First-principles data

| Compound | Symmetry | Case | Functional | Remark | Result |
|---|---|---|---|---|---|
| La2 Pd3 | Immm | - | PBEsol | - | enthalpy of formation -0.8 eV/atom |
| Au1 H1 Se1 | P-1 | - | rev-vdW-DF2 | without LO-TO splitting | top zone-centre optical mode 4177 cm^-1 |
| Mg3 Rh4 Ti1 | R-3m | - | PET-MAD-S 1.6 (machine-learned potential) | - | softest optical mode frequency at q = 0 (negative if unstable) 123.0 cm^-1 |
| Ge1 Zn3 Zr2 | Pmm2 | - | SevenNet-0 (machine-learned potential) | without LO-TO splitting | top zone-centre optical mode 240 cm^-1 |
| Br1 Te1 Y1 | Pmmn | +1% biaxial strain in the (001) plane | r²SCAN+D3(BJ) | - | softest optical mode frequency at q = 0 (negative if unstable) 50.72 cm^-1 |
| Cs1 S2 Sc1 | R-3m | - | SevenNet-l3i5 (machine-learned potential) | - | elastic stiffness constant C44 24.98 GPa; Hill-averaged Poisson ratio 0.263; longitudinal sound speed in the polycrystalline material 4.631 km/s; polycrystalline transverse sound velocity 2.627 km/s; Debye temperature from elastic wave velocities 293.2 K |
| Zr3NiO | Cmcm | +2% biaxial strain in the (001) plane | PBEsol | - | electronic density of states near the Fermi level (within about 0.2 eV) 0.723 states/eV per atom; strain energy 11.91 meV per atom; mean biaxial stress (tension positive) 5.877 GPa |
| Br3 Cs1 Pb1 | I4/mcm | +0.8% biaxial strain in the (110) plane | PBEsol | - | average high-frequency dielectric constant 4.595; long-wavelength index of refraction (isotropic average) 2.144 |
| Ag4 Ga1 In1 Mg2 | P4/mmm | - | HSE06 | - | enthalpy of formation -0.2 eV/atom |
| Sb4S5Te | C2/m | - | PBEsol | - | enthalpy of formation -0.2 eV/atom |
| ordered LaSb0.5As0.5 | P4/mmm | - | PET-OMAD-S (machine-learned potential) | - | mean atomic volume 32 Å^3/atom |
| Al2 In1 | R-3m | - | r2SCAN | - | enthalpy of formation 0.3 eV/atom |